Simulation summary

- a-TiO2 (4.1 OH/nm²), full inhibitor layer of butanethiol (bound by BuSH + OH* → C4H9S* + H2O), 2.7 molecules per nm² in a 1.46 nm² surface cell: r²SCAN+rVV10 (remark: one patch of a glass that a learned potential made; the full layer is unfavourable at 200 °C and 100 Pa) maximum pinhole diameter after loss of the most weakly bound molecule 4.2 angstrom, fractional coverage based on van der Waals radii 0.84, widest opening diameter 2.0 angstrom, mean thickness of the molecular layer, from the surface to each molecule's top atom 3.1 angstrom
- clean W(110), full inhibitor layer of 1-hexene (bound by BuCHCH2 → C6H11* + ½ H2), 3.4 molecules per nm² in a 1.48 nm² surface cell: r²SCAN+rVV10 maximum pinhole diameter after loss of the most weakly bound molecule 3.0 angstrom, fractional coverage based on van der Waals radii 0.97, widest opening diameter 0.7 angstrom, mean thickness of the molecular layer, from the surface to each molecule's top atom 6.2 angstrom
- α-cristobalite SiO2(101) slab terminated with chlorine at 4.9 atoms/nm², full inhibitor layer of aniline (bound by aniline + Cl* → C6H6N* + HCl), 4.9 molecules per nm² in a 1.63 nm² surface cell: r²SCAN+rVV10 (remark: this layer may not form) maximum pinhole diameter after loss of the most weakly bound molecule 3.0 angstrom, fractional coverage based on van der Waals radii 0.97, widest opening diameter 0.5 angstrom, mean thickness of the molecular layer, from the surface to each molecule's top atom 4.1 angstrom
- clean Mo(110), full inhibitor layer of butylamine (bound by BuNH2 → C4H10N* + ½ H2), 5.9 molecules per nm² in a 1.54 nm² surface cell: r²SCAN+rVV10 maximum pinhole diameter after loss of the most weakly bound molecule 0.8 angstrom, fractional coverage based on van der Waals radii 1, widest opening diameter 0.1 angstrom, mean thickness of the molecular layer, from the surface to each molecule's top atom 7.3 angstrom
- wurtzite CoO(0001) with 5.7 bridging OH per nm² (a model of native cobalt oxide), full inhibitor layer of butanethiol (bound by BuSH + OH* → C4H9S* + H2O), 5.7 molecules per nm² in a 1.40 nm² surface cell: r²SCAN+rVV10 maximum pinhole diameter after loss of the most weakly bound molecule 1.8 angstrom, fractional coverage based on van der Waals radii 0.99, widest opening diameter 0.4 angstrom, mean thickness of the molecular layer, from the surface to each molecule's top atom 6.3 angstrom
- amorphous Si3N4 with surface densities of 4.3 NH2 and 4.3 NH per nm², full inhibitor layer of iodoethane (bound by EtI + H* → C2H5* + HI), 5.2 molecules per nm² in a 1.16 nm² surface cell: r²SCAN+rVV10 (remark: one patch of a glass that a learned potential made; the full layer is unfavourable at 200 °C and 100 Pa; the slab has a lower form; this layer may not form) maximum pinhole diameter after loss of the most weakly bound molecule 3.1 angstrom, fractional coverage based on van der Waals radii 0.79, widest opening diameter 2.7 angstrom, mean thickness of the molecular layer, from the surface to each molecule's top atom 2.8 angstrom
- a-HfO2 (6.7 OH/nm²), full inhibitor layer of methanethiol (bound by MeSH + OH* → CH3S* + H2O), 3.3 molecules per nm² in a 1.19 nm² surface cell: r²SCAN+rVV10 (remark: one patch of a glass that a learned potential made) maximum pinhole diameter after loss of the most weakly bound molecule 5.9 angstrom, fractional coverage based on van der Waals radii 0.59, widest opening diameter 3.4 angstrom, mean thickness of the molecular layer, from the surface to each molecule's top atom 1.9 angstrom
- clean Cu(111), full inhibitor layer of octylphosphonic acid (bound by OctPO3H2 → PC8H18O3* + ½ H2), 5.4 molecules per nm² in a 1.48 nm² surface cell: r²SCAN+rVV10 maximum pinhole diameter after loss of the most weakly bound molecule 0.4 angstrom, fractional coverage based on van der Waals radii 1, widest opening diameter 0.0 angstrom, mean thickness of the molecular layer, from the surface to each molecule's top atom 13.2 angstrom
- Cu2O(100) with a bridging OH density of 5.6 nm⁻², as a model of the native oxide on Cu, full inhibitor layer of trimethoxy(propyl)silane (bound by Si(nPr)(OMe)3 + H* → SiC5H13O2* + CH4O), 2.1 molecules per nm² in a 1.43 nm² surface cell: r²SCAN+rVV10 (remark: this layer may not form) maximum pinhole diameter after loss of the most weakly bound molecule 4.2 angstrom, fractional coverage based on van der Waals radii 0.90, widest opening diameter 1.8 angstrom, mean thickness of the molecular layer, from the surface to each molecule's top atom 4.8 angstrom
- a-Al2O3 (7.2 OH/nm²), full inhibitor layer of benzotriazole (bound by benzotriazole + OH* → C6H4N3* + H2O), 3.6 molecules per nm² in a 1.11 nm² surface cell: r²SCAN+rVV10 (remark: one patch of a glass that a learned potential made; the slab has a lower form) maximum pinhole diameter after loss of the most weakly bound molecule 3.3 angstrom, fractional coverage based on van der Waals radii 0.94, widest opening diameter 1.0 angstrom, mean thickness of the molecular layer, from the surface to each molecule's top atom 4.3 angstrom
- clean (100) surface of TiN, full inhibitor layer of acetic acid (bound by AcOH → C2H3O2* + ½ H2), 5.6 molecules per nm² in a 1.78 nm² surface cell: r²SCAN+rVV10 maximum pinhole diameter after loss of the most weakly bound molecule 4.1 angstrom, fractional coverage based on van der Waals radii 0.87, widest opening diameter 1.7 angstrom, mean thickness of the molecular layer, from the surface to each molecule's top atom 4.5 angstrom
- clean Ru(0001), full inhibitor layer of benzenethiol (bound by PhSH → C6H5* + S* + ½ H2), 1.9 molecules per nm² in a 1.57 nm² surface cell: r²SCAN+rVV10 (remark: the first product reacted further; this form may be reached only by further steps) maximum pinhole diameter after loss of the most weakly bound molecule 5.9 angstrom, fractional coverage based on van der Waals radii 0.83, widest opening diameter 1.8 angstrom, mean thickness of the molecular layer, from the surface to each molecule's top atom 2.7 angstrom
- a-MoO3 with 4.1 OH/nm² (Mo native oxide model), full inhibitor layer of butanal (bound by butanal → C4H8O*), 4.8 molecules per nm² in a 1.46 nm² surface cell: r²SCAN+rVV10 (remark: one patch of a glass that a learned potential made; some protons have moved; this layer may not form) maximum pinhole diameter after loss of the most weakly bound molecule 1.6 angstrom, fractional coverage based on van der Waals radii 0.93, widest opening diameter 1.6 angstrom, mean thickness of the molecular layer, from the surface to each molecule's top atom 3.8 angstrom
- bare C54-TiSi2(001), full inhibitor layer of acetic acid (bound by AcOH → C2H3O2* + H*), 1.57 nm² cell, 3.2 molecules per nm²: r²SCAN+rVV10 (remark: the slab has a lower form) maximum pinhole diameter after loss of the most weakly bound molecule 4.4 angstrom, fractional coverage based on van der Waals radii 0.72, widest opening diameter 2.6 angstrom, mean thickness of the molecular layer, from the surface to each molecule's top atom 3.8 angstrom
- hydroxylated w-ZnO(0001) with 5.6 bridging OH nm⁻², full inhibitor layer of (dimethylamino)trimethylsilane (bound by SiMe3(NMe2) + H* → SiC3H9* + C2H7N), 2.8 molecules per nm² in a 1.44 nm² surface cell: r²SCAN+rVV10 (remark: this layer may not form) maximum pinhole diameter after loss of the most weakly bound molecule 5.7 angstrom, fractional coverage based on van der Waals radii 0.90, widest opening diameter 0.9 angstrom, mean thickness of the molecular layer, from the surface to each molecule's top atom 3.6 angstrom
- hydroxylated hexagonal La2O3(0001), with 10.0 OH per nm², full inhibitor layer of butanethiol (bound by BuSH + OH* → C4H9S* + H2O), 1.20 nm² cell, 5.8 molecules per nm²: r²SCAN+rVV10 (remark: the slab has a lower form) maximum pinhole diameter after loss of the most weakly bound molecule 2.3 angstrom, fractional coverage based on van der Waals radii 0.98, widest opening diameter 0.8 angstrom, mean thickness of the molecular layer, from the surface to each molecule's top atom 6.4 angstrom
- H-capped silicon (100)-(2×1) surface, one H on each atom of the dimers, full inhibitor layer of acetylacetone (enol) (bound by Hacac + H* → C5H7O2* + H2), 3.4 molecules per nm² in a 1.18 nm² surface cell: r²SCAN+rVV10 (remark: this layer may not form) maximum pinhole diameter after loss of the most weakly bound molecule 3.8 angstrom, fractional coverage based on van der Waals radii 0.88, widest opening diameter 1.8 angstrom, mean thickness of the molecular layer, from the surface to each molecule's top atom 5.5 angstrom
- a-InGaZnO4 (6.9 OH/nm²), full inhibitor layer of (dimethylamino)trimethylsilane (bound by SiMe3(NMe2) + H* → SiC3H9* + C2H7N), 3.4 molecules per nm² in a 1.16 nm² surface cell: r²SCAN+rVV10 (remark: one patch of a glass that a learned potential made; the slab has a lower form) maximum pinhole diameter after loss of the most weakly bound molecule 3.8 angstrom, fractional coverage based on van der Waals radii 0.95, widest opening diameter 0.9 angstrom, mean thickness of the molecular layer, from the surface to each molecule's top atom 3.4 angstrom